## NiSi in C2/m, No. 12, fixed NiGe cell
HISS results
computed bandgap: 0.00 eV
experimental value: unstrained NiSi (Pnma): band gap 0 eV (metallic, no gap)

## gamma-TiCu in P4/nmm, +2.25% shear strain between [110] and [001]
r2SCAN results
avg. NN distance r_NN: 2.549 Å
minimum distance from Ti to its nearest neighbors: 2.593 Å
longest Ti–X distance (X = first-shell neighbor): 3.147 Å